1. lanthanum–thallium neutral-atom pair in isolation, energies in the center-of-mass system, collision at zero impact parameter, lowest state found: scalar-relativistic ωB97M-V (remark: not checked against measurements) classical turning point at 300 eV 1.048 Å, classical turning point at 1000 eV 0.788 Å, classical turning point at 3000 eV 0.580 Å
2. chlorine–osmium neutral-atom pair in isolation, energies in the center-of-mass system, collision at zero impact parameter, lowest state found: scalar-relativistic ωB97M-V (remark: not checked against measurements; lacks spin-orbit coupling, which matters here) classical turning point at 1 eV 1.702 Å, classical turning point at 3 eV 1.641 Å, classical turning point at 10 eV 1.502 Å, classical turning point at 30 eV 1.306 Å, classical turning point at 100 eV 1.057 Å
3. chromium–copper neutral-atom pair in isolation, energies in the center-of-mass system, collision at zero impact parameter, lowest state found: scalar-relativistic CCSD(T) (remark: not checked against measurements) classical turning point at 300 eV 0.720 Å, classical turning point at 1000 eV 0.520 Å, classical turning point at 3000 eV 0.3648 Å
4. an isolated pair of neutral C and Bi atoms, lowest electronic state found, head-on collision, by centre-of-mass energy: scalar-relativistic r2SCAN (remark: not checked against measurements) classical turning point at 300 eV 0.685 Å, classical turning point at 1000 eV 0.4688 Å, classical turning point at 3000 eV 0.3095 Å
5. rubidium–technetium neutral-atom pair in isolation, energies in the center-of-mass system, collision at zero impact parameter, lowest state found: scalar-relativistic ωB97M-V (remark: not checked against measurements) classical turning point at 1 eV 2.236 Å, classical turning point at 3 eV 1.949 Å, classical turning point at 10 eV 1.687 Å, classical turning point at 30 eV 1.438 Å, classical turning point at 100 eV 1.151 Å, classical turning point at 300 eV 0.906 Å
6. neon–rhenium neutral-atom pair in isolation, energies in the center-of-mass system, collision at zero impact parameter, lowest state found: scalar-relativistic Hartree-Fock (remark: not checked against measurements) classical turning point at 300 eV 0.723 Å, classical turning point at 1000 eV 0.515 Å, classical turning point at 3000 eV 0.3523 Å
7. zirconium–indium neutral-atom pair in isolation, energies in the center-of-mass system, collision at zero impact parameter, lowest state found: scalar-relativistic ωB97M-V (remark: not checked against measurements) classical turning point at 1000 eV 0.695 Å, classical turning point at 3000 eV 0.4907 Å
8. bromine–xenon neutral-atom pair in isolation, energies in the center-of-mass system, collision at zero impact parameter, lowest state found: scalar-relativistic Hartree-Fock (remark: not checked against measurements) classical turning point at 1000 eV 0.691 Å, classical turning point at 3000 eV 0.4834 Å
9. aluminum–argon neutral-atom pair in isolation, energies in the center-of-mass system, collision at zero impact parameter, lowest state found: scalar-relativistic MP2 (remark: not checked against measurements; less sure, as one determinant describes the pair poorly) classical turning point at 3000 eV 0.2545 Å
10. an isolated pair of neutral Sc and La atoms, lowest electronic state found, head-on collision, by centre-of-mass energy: scalar-relativistic ωB97M-V (remark: not checked against measurements) classical turning point at 1000 eV 0.609 Å, classical turning point at 3000 eV 0.4285 Å
11. scandium–strontium neutral-atom pair in isolation, energies in the center-of-mass system, collision at zero impact parameter, lowest state found: scalar-relativistic MP2 (remark: not checked against measurements; less sure, as one determinant describes the pair poorly) classical turning point at 1 eV 2.724 Å, classical turning point at 3 eV 2.258 Å
12. argon–hafnium neutral-atom pair in isolation, energies in the center-of-mass system, collision at zero impact parameter, lowest state found: scalar-relativistic MP2 (remark: not checked against measurements; lacks spin-orbit coupling, which matters here) classical turning point at 1 eV 2.358 Å, classical turning point at 3 eV 2.020 Å, classical turning point at 10 eV 1.693 Å, classical turning point at 30 eV 1.391 Å, classical turning point at 100 eV 1.080 Å
13. phosphorus–scandium neutral-atom pair in isolation, energies in the center-of-mass system, collision at zero impact parameter, lowest state found: scalar-relativistic ωB97M-V (remark: not checked against measurements) classical turning point at 1000 eV 0.444 Å, classical turning point at 3000 eV 0.2879 Å
14. an isolated pair of neutral Ag and Au atoms, lowest electronic state found, head-on collision, by centre-of-mass energy: scalar-relativistic LDA (remark: not checked against measurements) classical turning point at 1000 eV 0.747 Å, classical turning point at 3000 eV 0.551 Å
15. lithium–iron neutral-atom pair in isolation, energies in the center-of-mass system, collision at zero impact parameter, lowest state found: scalar-relativistic ωB97M-V (remark: not checked against measurements) classical turning point at 1000 eV 0.2593 Å, classical turning point at 3000 eV 0.1491 Å
16. nitrogen–neon neutral-atom pair in isolation, energies in the center-of-mass system, collision at zero impact parameter, lowest state found: scalar-relativistic LDA (remark: not checked against measurements) classical turning point at 1 eV 1.783 Å, classical turning point at 3 eV 1.536 Å, classical turning point at 10 eV 1.072 Å, classical turning point at 30 eV 0.826 Å, classical turning point at 100 eV 0.609 Å, classical turning point at 300 eV 0.4347 Å
17. iridium–thallium neutral-atom pair in isolation, energies in the center-of-mass system, collision at zero impact parameter, lowest state found: scalar-relativistic r2SCAN (remark: not checked against measurements; lacks spin-orbit coupling, which matters here) classical turning point at 1 eV 2.030 Å, classical turning point at 3 eV 1.945 Å, classical turning point at 10 eV 1.782 Å, classical turning point at 30 eV 1.561 Å, classical turning point at 100 eV 1.292 Å
18. tungsten–bismuth neutral-atom pair in isolation, energies in the center-of-mass system, collision at zero impact parameter, lowest state found: scalar-relativistic r2SCAN (remark: not checked against measurements) classical turning point at 300 eV 1.041 Å, classical turning point at 1000 eV 0.789 Å, classical turning point at 3000 eV 0.594 Å
19. an isolated pair of neutral V and Se atoms, lowest electronic state found, head-on collision, by centre-of-mass energy: scalar-relativistic Hartree-Fock (remark: not checked against measurements) classical turning point at 1 eV 1.870 Å, classical turning point at 3 eV 1.775 Å, classical turning point at 10 eV 1.571 Å, classical turning point at 30 eV 1.320 Å, classical turning point at 100 eV 1.034 Å, classical turning point at 300 eV 0.789 Å
20. iron–lead neutral-atom pair in isolation, energies in the center-of-mass system, collision at zero impact parameter, lowest state found: scalar-relativistic Hartree-Fock (remark: not checked against measurements; lacks spin-orbit coupling, which matters here) classical turning point at 1 eV 2.209 Å, classical turning point at 3 eV 2.025 Å, classical turning point at 10 eV 1.754 Å, classical turning point at 30 eV 1.471 Å, classical turning point at 100 eV 1.169 Å, classical turning point at 300 eV 0.902 Å
21. aluminum–chromium neutral-atom pair in isolation, energies in the center-of-mass system, collision at zero impact parameter, lowest state found: scalar-relativistic ωB97M-V (remark: not checked against measurements) classical turning point at 1000 eV 0.4326 Å, classical turning point at 3000 eV 0.2831 Å
22. carbon–rubidium neutral-atom pair in isolation, energies in the center-of-mass system, collision at zero impact parameter, lowest state found: scalar-relativistic PBE0 (remark: not checked against measurements) classical turning point at 1 eV 1.799 Å, classical turning point at 3 eV 1.596 Å, classical turning point at 10 eV 1.323 Å, classical turning point at 30 eV 1.083 Å, classical turning point at 100 eV 0.832 Å, classical turning point at 300 eV 0.598 Å
23. potassium–molybdenum neutral-atom pair in isolation, energies in the center-of-mass system, collision at zero impact parameter, lowest state found: scalar-relativistic PBE0 (remark: not checked against measurements) classical turning point at 1 eV 2.327 Å, classical turning point at 3 eV 2.010 Å, classical turning point at 10 eV 1.647 Å, classical turning point at 30 eV 1.357 Å, classical turning point at 100 eV 1.052 Å, classical turning point at 300 eV 0.810 Å
24. silicon–krypton neutral-atom pair in isolation, energies in the center-of-mass system, collision at zero impact parameter, lowest state found: scalar-relativistic ωB97M-V (remark: not checked against measurements) classical turning point at 1000 eV 0.508 Å, classical turning point at 3000 eV 0.3317 Å
25. gold–mercury neutral-atom pair in isolation, energies in the center-of-mass system, collision at zero impact parameter, lowest state found: scalar-relativistic r2SCAN (remark: not checked against measurements) classical turning point at 1 eV 2.148 Å, classical turning point at 3 eV 2.023 Å, classical turning point at 10 eV 1.819 Å, classical turning point at 30 eV 1.590 Å, classical turning point at 100 eV 1.310 Å, classical turning point at 300 eV 1.053 Å
26. lithium–iodine neutral-atom pair in isolation, energies in the center-of-mass system, collision at zero impact parameter, lowest state found: scalar-relativistic ωB97M-V (remark: not checked against measurements) classical turning point at 1 eV 1.629 Å, classical turning point at 3 eV 1.540 Å, classical turning point at 10 eV 1.344 Å, classical turning point at 30 eV 1.069 Å, classical turning point at 100 eV 0.773 Å, classical turning point at 300 eV 0.547 Å
27. lutetium–iridium neutral-atom pair in isolation, energies in the center-of-mass system, collision at zero impact parameter, lowest state found: scalar-relativistic PBE0 (remark: not checked against measurements; lacks spin-orbit coupling, which matters here) classical turning point at 1 eV 1.728 Å, classical turning point at 3 eV 1.681 Å, classical turning point at 10 eV 1.571 Å, classical turning point at 30 eV 1.410 Å, classical turning point at 100 eV 1.190 Å
28. calcium–osmium neutral-atom pair in isolation, energies in the center-of-mass system, collision at zero impact parameter, lowest state found: scalar-relativistic MP2 (remark: not checked against measurements; lacks spin-orbit coupling, which matters here; less sure, as one determinant describes the pair poorly) classical turning point at 1 eV 1.837 Å
29. lithium–yttrium neutral-atom pair in isolation, energies in the center-of-mass system, collision at zero impact parameter, lowest state found: scalar-relativistic LDA (remark: not checked against measurements) classical turning point at 1000 eV 0.3063 Å, classical turning point at 3000 eV 0.1763 Å
30. an isolated pair of neutral He and Rb atoms, lowest electronic state found, head-on collision, by centre-of-mass energy: scalar-relativistic LDA (remark: not checked against measurements) classical turning point at 1000 eV 0.2451 Å, classical turning point at 3000 eV 0.1395 Å
31. hydrogen–mercury neutral-atom pair in isolation, energies in the center-of-mass system, collision at zero impact parameter, lowest state found: scalar-relativistic MP2 (remark: not checked against measurements) classical turning point at 1 eV 1.352 Å, classical turning point at 3 eV 1.199 Å, classical turning point at 10 eV 0.989 Å, classical turning point at 30 eV 0.778 Å, classical turning point at 100 eV 0.556 Å, classical turning point at 300 eV 0.3811 Å
32. an isolated pair of neutral S and Hg atoms, lowest electronic state found, head-on collision, by centre-of-mass energy: scalar-relativistic CCSD(T) (remark: not checked against measurements; less sure, as one determinant describes the pair poorly) classical turning point at 1000 eV 0.605 Å